Computed values

| Formula | Symmetry | System | Functional | Energy of the disordered local moment (DLM) state above the ordered state [meV per spin] | Proportion of spin magnitude preserved under magnetic disorder [%] | Pressure change on spin disordering [GPa] |
|---|---|---|---|---|---|---|
| Fe5Ti3O12 | P1 | transition: Curie | r2SCAN | 70 | 100 | 0.8 |
| Fe4Co3Ni | R-3m | transition: Curie | PBE | 210 | 87 | -1.4 |
| tetragonal Fe3B | I-4 | transition: Curie | r2SCAN | 240 | 92 | -1.3 |
| Ba3Fe4MoO12 | C2 | transition: Curie | r2SCAN | 223 | 102 | 1.3 |